1. Ca1 Ni2 Si2 (1 0 0) surface (I4/mmm, No. 139), 3.9 Å slab: PBEsol WF 3.96 eV
2. Al1 In1 N3 Sc1 (P2_1/m, No. 11): PBE (remark: doubtful) effective mass of electrons 0.64 m_0
3. Mo1 Se1 Te3 W1 (P3m1, No. 156), neutral tungsten vacancy defect, 24-atom cell, μ_i = μ_i(pure element): rev-vdW-DF2 formation energy 2.27 eV
4. Ta1 W1 (1 0 0) surface (C2/m, No. 12), 6.4 Å slab: r2SCAN calculated band gap 0.00 eV
5. Ge3 Mo8 Si3 Ta1 V1 (C2, No. 5): LDA (remark: doubtful: it includes the strain energy of another functional's geometry) formation energy -0.34 eV per atom
6. HfTaNb2N4 (P3m1), O substituting for N (next to 3 Hf and 3 Nb), 1 in 16: PBE density of states N(E) averaged over approximately E_F ± 0.4 eV 0.249 states/eV per atom
7. Au2 Y3 (1 0 0) surface (P4/mbm, No. 127), 4.0 Å slab: PBEsol average nearest-neighbour interatomic distance 2.857 Å, slab thickness between the outermost nuclei 2.611 Å, shortest interatomic distance d_min 2.847 Å
8. ordered Mg0.75Zn0.25O (Pmm2, No. 25), substitutional nitrogen on the oxygen site (site 4 of 4), 1 in every 16 substituted: PBEsol substitution energy E_sub 5.14 eV
9. B6N3AsP2 (P31m), (10-10) surface, 13.0 Å film: PBE E_vac − E_CBM 3.98 eV
10. Ag2 Mg1 (Cmcm, No. 63): r2SCAN density of states N(E) averaged over approximately E_F ± 0.2 eV 0.306 states/eV per atom
11. InGa2AlO6 (Cm), neutral Al-on-Ga antisite (4-fold site), 30-atom cell: HSE06@PBE calculated maximum gap around the Fermi energy 3.332 eV, calculated HOMO-LUMO gap 3.332 eV
12. TaWMoP3 (Amm2), neutral W-on-Mo antisite, 30-atom cell: PBEsol density of states N(E) averaged over approximately E_F ± 0.4 eV 0.409 states/eV per atom
13. ordered Ta0.5Nb0.5C (R-3m, No. 166), neutral tantalum vacancy defect, 28-atom cell, μ_i = μ_i(pure element): r2SCAN+SOC formation energy 3.98 eV
14. theta-TaN (P-6m2): PBEsol density of states N(E) averaged over approximately E_F ± 0.4 eV 0.068 states/eV per atom
15. Al1 As1 In2 P2 (P3m1, No. 156), neutral aluminum on the arsenic site, 24-atom cell, μ_i = μ_i(pure element): r2SCAN (remark: doubtful: it includes the strain energy of another functional's geometry) formation energy 2.24 eV
16. HfZr2N3 (P-3m1), neutral N interstitial, 24-atom cell: PBE density of states N(E) averaged over approximately E_F ± 0.4 eV 0.258 states/eV per atom
17. Ge1 S1 Se5 Sn2 (Cm, No. 8), nanosheet, 3L: r2SCAN+D3(BJ) calculated minimum direct band gap 0.663 eV
18. ordered In0.4Ga0.6P (1 0 0) surface (Imm2, No. 44), 6.0 Å slab: PET-OMAD-S (machine-learned potential) surface energy per unit area 0.81 J m⁻²
19. layered hexagonal AlN (P6_3/mmc, No. 194), substitutional gallium on the aluminum site, 1 in every 16 substituted: HSE06@PBE calculated maximum gap around the Fermi energy 4.242 eV, calculated HOMO-LUMO gap 4.242 eV; vs lab value: undoped AlN (wurtzite, P63mc): band gap = 6.02 eV (298 K)
20. Cd2 Mg1 Se1 Te2 (P3m1, No. 156): HSE06@PBE calculated band gap 1.33 eV
21. C1 Ge1 Si2 (11-20) surface (P3m1, No. 156), 6.8 Å slab: PBE (remark: doubtful: it includes the strain energy of another functional's geometry) surface energy per unit area 0.29 J m⁻²
22. B2 Fe1 Ni1 (0 1 0) surface (Amm2, No. 38), 8.6 Å slab: PBEsol density of states N(E) averaged over approximately E_F ± 0.2 eV 0.571 states/eV per atom, spin polarisation in the vicinity of the Fermi level -24.14 %, maximum site-projected spin moment 1.677 μB
23. Al5 Ti3 (Pmmm, No. 47): PBEsol cell length a 3.886 Å, lattice constant b 3.999 Å, lattice parameter c 8.052 Å
24. Mo1 O6 V3 (R3, No. 146): r2SCAN (remark: doubtful) density of states N(E) averaged over approximately E_F ± 0.4 eV 0.454 states/eV per atom, spin polarisation in the vicinity of the Fermi level 74.13 %, maximum site-projected spin moment 1.900 μB